Computed values

Y2Au3In (Fmmm) | r²SCAN | average Bader volume per Y atom 15.7 Å3 | average Bader volume per Au atom 26.3 Å3 | average Bader volume per In atom 22.3 Å3
KPb2NpO6 (C2/m) | r²SCAN | average Bader volume per K atom 20.3 Å3 | average Bader volume per Pb atom 26.2 Å3 | average Bader volume per Np atom 13.3 Å3 | average Bader volume per O atom 15.9 Å3
V6Mo5Ge (Immm) | r²SCAN | average Bader volume per V atom 10.7 Å3 | average Bader volume per Mo atom 17.7 Å3 | average Bader volume per Ge atom 17.9 Å3
ScTe (Fm-3m) | r²SCAN+rVV10 | average Bader volume per Sc atom 12.6 Å3 | average Bader volume per Te atom 37.7 Å3